Simulation summary

DFT-HSE06 gives the barium–copper complex (Ba_{Hf}–Cu_{i}) in m-HfO2 (ground-state configuration in each charge state) (remark: not checked against measurements) a relaxation volume at charge -3, Fermi level at the top of the valence band of 30.7 Å^3, a relaxation volume in charge state -3 with the Fermi level at the conduction band minimum of 30.5 Å^3, a change in formation energy per unit tensile biaxial strain in the (001) plane for charge state -3 with the Fermi level at the valence band maximum of -697 meV/% and a strain coefficient of the formation energy for uniaxial stress along [100], tension positive, charge state q = -3, EF = VBM of -365 meV/%.
DFT-HSE06 predicts that the hafnium–hafnium complex (HfAl–HfAl) in theta-Al2O3 (ground-state configuration in each charge state) (remark: the pair may not be bound; not checked against measurements) has a relaxation volume at charge +2, Fermi level at the top of the valence band of 22.0 Å^3, a relaxation volume in charge state +2 with the Fermi level at the conduction band minimum of 36.5 Å^3, a change in formation energy per unit tensile biaxial strain in the (001) plane for charge state +2 with the Fermi level at the valence band maximum of -446 meV/% and a strain coefficient of the formation energy for uniaxial stress along [100], tension positive, charge state q = +2, EF = VBM of -95 meV/%.
DD-r2SCAN gives the lithium–lithium complex (Li_{Ga}–Li_{i}) in wurtzite GaN (ground-state configuration in each charge state) (remark: not checked against measurements) a relaxation volume at charge -1, Fermi level at the top of the valence band of 3.9 Å^3, a relaxation volume in charge state -1 with the Fermi level at the conduction band minimum of -2.2 Å^3, a change in formation energy per unit tensile biaxial strain in the (001) plane for charge state -1 with the Fermi level at the valence band maximum of -81 meV/%, a strain derivative of the defect formation energy for uniaxial stress along [100] (tensile strain positive), charge state -1, EF at the VBM, minimum over defect orientations of -37 meV/% and a maximum strain derivative of the defect formation energy over orientations, uniaxial tension along [100], charge state -1, Fermi level at the VBM of -9 meV/%.
DD-r2SCAN gives Ge on Zr's site next to N on O's site in monoclinic ZrO2 in P21/c (in its lowest form at each charge) (remark: not checked against measurements) a relaxation volume at charge -1, Fermi level at the top of the valence band of 3.0 Å^3, a relaxation volume in charge state -1 with the Fermi level at the conduction band minimum of 2.7 Å^3, a change in formation energy per unit tensile biaxial strain in the (001) plane for charge state -1 with the Fermi level at the valence band maximum of 34 meV/% and a strain coefficient of the formation energy for uniaxial stress along [100], tension positive, charge state q = -1, EF = VBM of -91 meV/%.
DD-r2SCAN gives the titanium–vacancy complex (TiHf–VO) in tetragonal HfSiO4 in I4_1/amd (ground-state configuration in each charge state) (remark: not checked against measurements) a relaxation volume at charge +2, Fermi level at the top of the valence band of -3.3 Å^3, a relaxation volume in charge state +2 with the Fermi level at the conduction band minimum of 4.4 Å^3, a change in formation energy per unit tensile biaxial strain in the (001) plane for charge state +2 with the Fermi level at the valence band maximum of 57 meV/%, a strain derivative of the defect formation energy for uniaxial stress along [100] (tensile strain positive), charge state +2, EF at the VBM, minimum over defect orientations of -85 meV/% and a maximum strain derivative of the defect formation energy over orientations, uniaxial tension along [100], charge state +2, Fermi level at the VBM of 139 meV/%.
DFT-HSE06 predicts that the copper interstitial (Cu_{i}) in wurtzite BeO in P6_3mc (at the global minimum of its migration energy profile) (remark: a rival form or path lies close; not checked against measurements) has a relaxation volume in charge state 0 of 18.6 Å^3.
RPBE predicts that the zinc–vacancy complex (ZnAg–VAg) in cubic Ag in Fm-3m (at the global minimum of its migration energy profile) (remark: a rival form or path lies close; the same calculation in PBEsol missed its lab check) has a defect relaxation volume of -8.4 Å^3.
DFT-r2SCAN predicts that the helium interstitial (He_{i}) in tetragonal Ta in P4_2/mnm (other low-energy He position, CN = 4 (Ta), 1.88 Å to the nearest regular Ta lattice site) (remark: rough, from a coarse k-mesh) has a defect relaxation volume of 5.1 Å^3.
DFT-HSE06 gives Y on La's site next to Y on La's site in hexagonal La2O3 in P-3m1 (in its lowest form at each charge) (remark: not checked against measurements) a relaxation volume in charge state 0 of -13.8 Å^3, a dE_f/dε for biaxial strain in the (001) plane, tension positive, q = 0 of 145 meV/%, a dE_f/dε for uniaxial stress ∥ [100] (ε > 0 in tension, q = 0, min. over orientations) of 23 meV/% and a dE_f/dε for uniaxial stress ∥ [100] (ε > 0 in tension, q = 0, max. over orientations) of 27 meV/%.
DFT-r2SCAN gives substitutional silver on the zinc site (AgZn) in zinc-blende ZnS (ground-state configuration in each charge state) (remark: not checked against measurements) a relaxation volume in charge state 0 of 6.4 Å^3, a (dE_f/dε_∥)_min over orientations, (001) biaxial strain, tension positive, q = 0 of -74 meV/%, a biaxial strain coefficient of the defect formation energy ((001) plane, tensile positive), highest value over all orientations, charge state 0 of -1 meV/%, a dE_f/dε for uniaxial stress ∥ [110] (ε > 0 in tension, q = 0, min. over orientations) of -38 meV/% and a dE_f/dε for uniaxial stress ∥ [110] (ε > 0 in tension, q = 0, max. over orientations) of 0 meV/%.
DFT-r2SCAN gives O at a vacancy of W near W on Si's site in tetragonal W5Si3 in I4/mcm (replacing one 8h Si atom) a defect relaxation volume (192-site supercell) of 1.9 Å^3, a distance from the point-defect atom to the closest tungsten atom of 2.00 Å and a Bader charge of the O defect atom of -1.20 e.
DFT-r2SCAN predicts that the lanthanum–titanium complex (LaHf–TiHf) in ZrHfO4 in Pc (ordered alloy, ground-state structure in each charge state) (remark: the pair may not be bound; not checked against measurements) has a relaxation volume at charge -3, Fermi level at the top of the valence band of 18.2 Å^3 and a relaxation volume in charge state -3 with the Fermi level at the conduction band minimum of 11.9 Å^3.
DFT-r2SCAN gives the beryllium–nitrogen complex (BeC–NC) in cubic C in Fd-3m (ground-state configuration in each charge state) a relaxation volume at charge -1, Fermi level at the top of the valence band of 3.1 Å^3, a relaxation volume in charge state -1 with the Fermi level at the conduction band minimum of 2.2 Å^3, a change in formation energy per unit tensile biaxial strain in the (001) plane for charge state -1 with the Fermi level at the valence band maximum of -155 meV/%, a strain derivative of the defect formation energy for uniaxial stress along [110] (tensile strain positive), charge state -1, EF at the VBM, minimum over defect orientations of -82 meV/% and a maximum strain derivative of the defect formation energy over orientations, uniaxial tension along [110], charge state -1, Fermi level at the VBM of -71 meV/%.
DFT-r2SCAN predicts that Cl migration by the interstitial mechanism in Nb4N3 in I4/mmm (on the way Cl takes a site of N and pushes that atom out, at the highest saddle for diffusion in three dimensions, Cl next to 4 Nb and 2 N, host Nb/N displaced off the lattice sites) (remark: rough, from a coarse k-mesh) has a defect relaxation volume of 20.6 Å^3.
DFT-r2SCAN gives a Zn-for-B substitution in zincblende BAs (in its lowest form at each charge) (remark: not checked against measurements) a relaxation volume in charge state 0 of 14.3 Å^3, a dE_f/dε for biaxial strain in the (001) plane, tension positive, q = 0 of -194 meV/%, a dE_f/dε for uniaxial stress ∥ [110] (ε > 0 in tension, q = 0, min. over orientations) of -121 meV/% and a dE_f/dε for uniaxial stress ∥ [110] (ε > 0 in tension, q = 0, max. over orientations) of -69 meV/%.
HSEsol gives the calcium–magnesium complex (CaGa–MgGa) in β-Ga2O3 in C2/m (ground-state configuration in each charge state) (remark: not checked against measurements) a relaxation volume in charge state 0 of 15.7 Å^3, a dE_f/dε for biaxial strain in the (001) plane, tension positive, q = 0 of -401 meV/% and a formation energy change per unit tensile strain under [100] uniaxial stress, defect charge 0 of -143 meV/%.